Calculated properties

We ran RPBE//rev-vdW-DF2 on the reaction Ir(EtCp)(cod)* + O* → Ir(cyclo[C(CHCH3)CHCHCHCH])(cod)* + OH* on Ir(211) (cod: 1,5-cyclooctadiene) (remark: this method puts whole depositions too far uphill; an adsorbate's ring lies on the surface, and has nearly left its metal) and found that its ΔE of reaction with adsorbates at infinite separation is -1.13 eV.

We ran RPBE//rev-vdW-DF2 on the reaction SiCl2* → SiCl* + Cl* on Rh(100) (remark: not checked against measurements) and found that its ΔE of reaction with adsorbates at infinite separation is -1.23 eV.